Computed values

| Crystal | System | Theory | Remark | net atomic charge on the attacked S (Bader) [e] | Partial charge (Bader) on the leaving S [e] | net atomic charge of the molecule's O from Bader analysis [e] | Partial charge (Bader) on the transferred H [e] |
|---|---|---|---|---|---|---|---|
| amorphous GeS2 | reaction S-S + H2O → S-OH + H-S of one molecule with one S-S bond, at one 2.05 Å bond picked for a low product, with the attacked S bonded to 2 S, and the leaving S to 1 S and 1 Ge at an angle of 98° to the bond, at the transition state | r2SCAN+rVV10 | a learned potential made the glass | 0.26 | -0.80 | -1.09 | 0.56 |